{"compound": "In3AlSb4", "space_group": "Pm, no. 6", "system": "+1% uniaxial strain along [100]", "method": "SevenNet-l3i5 (machine-learned potential)", "strain energy [meV per atom]": 0.398, "uniaxial stress (+ tensile, − compressive) [GPa]": 0.369}
{"compound": "MgZnO2", "space_group": "C2/m, no. 12", "system": "+2% uniaxial strain along [001]", "method": "DFT (PBEsol)", "strain energy [meV per atom]": 2.704, "uniaxial stress (+ tensile, − compressive) [GPa]": 4.687}
{"compound": "δ′-NbN", "space_group": "P63/mmc", "system": "+2.4% uniaxial strain along [0001]", "method": "PET-MAD-S 1.6 (machine-learned potential)", "strain energy [meV per atom]": 11.09, "uniaxial stress (+ tensile, − compressive) [GPa]": 14.12}
{"compound": "TiMo5", "space_group": "P4/mmm, no. 123", "system": "+2% uniaxial strain along [100], other dimensions held", "method": "DFT (PBE)", "strain energy [meV per atom]": 6.804, "uniaxial stress (+ tensile, − compressive) [GPa]": 7.468}
{"compound": "wurtzite GaP", "system": "+1% uniaxial strain along [1-100]", "method": "GFN1-xTB (tight binding)", "strain energy [meV per atom]": 0.719, "uniaxial stress (+ tensile, − compressive) [GPa]": 1.036}
{"compound": "HfZrO4", "space_group": "Cmmm", "system": "-2% biaxial strain in the (001) plane", "method": "DFT (PBEsol)", "strain energy [meV per atom]": 12.08, "mean biaxial stress (tension positive) [GPa]": -7.568}
{"compound": "HfTi2VS8", "space_group": "Pmmm, no. 47", "system": "+2% biaxial strain in the (100) plane", "method": "SevenNet-0 (machine-learned potential)", "strain energy [meV per atom]": 5.682, "mean biaxial stress (tension positive) [GPa]": 2.227}
{"compound": "Ge3Si", "space_group": "P-6m2", "system": "+3% uniaxial strain along [0001]", "method": "PET-OMAD-S (machine-learned potential)", "strain energy [meV per atom]": 7.953, "uniaxial stress (+ tensile, − compressive) [GPa]": 3.832}
{"compound": "Li2AgBi", "space_group": "F-43m", "system": "+0.5% uniaxial strain along [001]", "method": "PET-OMat-S (machine-learned potential)", "strain energy [meV per atom]": 0.007, "uniaxial stress (+ tensile, − compressive) [GPa]": 0.016}
{"compound": "Mg3ZnS4", "space_group": "Pm-3m, no. 221", "system": "-1.5% biaxial strain in the (001) plane", "method": "PET-OMAD-S+D3(BJ) (machine-learned potential)", "strain energy [meV per atom]": 4.783, "mean biaxial stress (tension positive) [GPa]": -3.161}
{"compound": "Ag2TeO3", "space_group": "C2/m", "system": "-2% uniaxial strain along [100]", "method": "DFT (PBE)", "strain energy [meV per atom]": 0.280, "uniaxial stress (+ tensile, − compressive) [GPa]": -0.198}
{"compound": "BaPbZr2O6", "space_group": "Pmm2, no. 25", "system": "+1.5% biaxial strain in the (010) plane", "method": "DFT (PBE)", "strain energy [meV per atom]": 4.557, "mean biaxial stress (tension positive) [GPa]": 3.217}
{"compound": "Sc3InN4", "space_group": "Cmmm, no. 65", "system": "-1.2% biaxial strain in the (001) plane", "method": "PET-OMat-S (machine-learned potential)", "strain energy [meV per atom]": 4.450, "mean biaxial stress (tension positive) [GPa]": -5.040}
{"compound": "Ge5SnN8", "space_group": "Pm", "system": "+1% biaxial strain in the (100) plane", "method": "r2SCAN meta-GGA", "strain energy [meV per atom]": 2.521, "mean biaxial stress (tension positive) [GPa]": 3.081}
{"compound": "In2SeS", "space_group": "R3m", "system": "+0.75% biaxial strain in the (0001) plane", "method": "optB88-vdW", "strain energy [meV per atom]": 0.769, "mean biaxial stress (tension positive) [GPa]": 0.534}
{"compound": "NaBH8O7", "space_group": "P-1", "system": "-1% biaxial strain in the (001) plane", "method": "PBE+D3(BJ)", "strain energy [meV per atom]": 0.497, "mean biaxial stress (tension positive) [GPa]": -0.550}
{"compound": "Cu3AgBr4", "space_group": "P-43m, no. 215", "system": "+2% biaxial strain in the (001) plane", "method": "GFN1-xTB (tight binding)", "strain energy [meV per atom]": 1.964, "mean biaxial stress (tension positive) [GPa]": 0.607}
{"compound": "MoS2", "system": "sheet, +4% biaxial strain in its plane", "method": "DFT (PBEsol)", "strain energy [meV per atom]": 44.40, "mean in-plane stress (σxx + σyy)/2 (negative in compression) [N/m]": 5.957}
{"compound": "NiAu", "space_group": "R-3m, no. 166", "system": "-3% biaxial strain in the (0001) plane, other dimensions held", "method": "MACE-MPA-0 (machine-learned potential)", "strain energy [meV per atom]": 32.43, "mean biaxial stress (tension positive) [GPa]": -13.03}
{"compound": "monoclinic InSe", "space_group": "C2/m", "system": "+1.2% biaxial strain in the (001) plane", "method": "r2SCAN+rVV10", "strain energy [meV per atom]": 1.555, "mean biaxial stress (tension positive) [GPa]": 0.749}
{"compound": "chalcopyrite ZnSnSb2", "system": "+1.6% uniaxial strain along [001]", "method": "BLYP+D3", "strain energy [meV per atom]": 1.191, "uniaxial stress (+ tensile, − compressive) [GPa]": 0.733}
{"compound": "PbFe2TiO6", "space_group": "R3, no. 146", "system": "+1% biaxial strain in the (0001) plane, other dimensions held", "method": "SevenNet-l3i5 (machine-learned potential)", "strain energy [meV per atom]": 2.627, "mean biaxial stress (tension positive) [GPa]": 3.482}
{"compound": "HgCd3S2Se2", "space_group": "P3m1, no. 156", "system": "+2% biaxial strain in the (0001) plane", "method": "DFT (PBE)", "strain energy [meV per atom]": 5.699, "mean biaxial stress (tension positive) [GPa]": 1.583}
{"compound": "AsTe", "space_group": "Fm-3m, no. 225", "system": "-1% biaxial strain in the (111) plane", "method": "DFT-LDA", "strain energy [meV per atom]": 0.761, "mean biaxial stress (tension positive) [GPa]": -0.638}
{"compound": "Zn2STe", "space_group": "P-4m2, no. 115", "system": "-3% biaxial strain in the (001) plane, other dimensions held", "method": "DFT (PBE)", "strain energy [meV per atom]": 18.62, "mean biaxial stress (tension positive) [GPa]": -4.156}
{"compound": "BaCaTi2O6", "space_group": "P4/mmm, no. 123", "system": "+2.25% uniaxial strain along [100]", "method": "rigid-ion Morse (force field)", "strain energy [meV per atom]": 2.733, "uniaxial stress (+ tensile, − compressive) [GPa]": 3.136}
{"compound": "NaLiAl2O4", "space_group": "Pc, no. 7", "system": "+1% biaxial strain in the (100) plane", "method": "MACE-MPA-0 (machine-learned potential)", "strain energy [meV per atom]": 0.870, "mean biaxial stress (tension positive) [GPa]": 1.074}
{"compound": "HfZr3C2N2", "space_group": "Cm, no. 8", "system": "-1.5% biaxial strain in the (100) plane", "method": "PET-MAD-S 1.6 (machine-learned potential)", "strain energy [meV per atom]": 8.210, "mean biaxial stress (tension positive) [GPa]": -7.144}
{"compound": "zinc-blende CdTe", "space_group": "F-43m", "system": "+2% biaxial strain in the (111) plane", "method": "DFT (PBEsol)", "strain energy [meV per atom]": 5.840, "mean biaxial stress (tension positive) [GPa]": 1.426}
{"compound": "AgCuSn", "space_group": "I4/mmm", "system": "-1% uniaxial strain along [110]", "method": "PET-MAD-S 1.6 (machine-learned potential)", "strain energy [meV per atom]": 0.363, "uniaxial stress (+ tensile, − compressive) [GPa]": -0.608}
{"compound": "Na5Cl3I2", "space_group": "C2/m, no. 12", "system": "+1% biaxial strain in the (001) plane", "method": "PET-OMAD-S (machine-learned potential)", "strain energy [meV per atom]": 0.627, "mean biaxial stress (tension positive) [GPa]": 0.377}
{"compound": "CsCl-type RuSi", "space_group": "Pm-3m, no. 221", "system": "-4.5% uniaxial strain along [001], other dimensions held", "method": "RPBE", "strain energy [meV per atom]": 43.31, "uniaxial stress (+ tensile, − compressive) [GPa]": -25.53}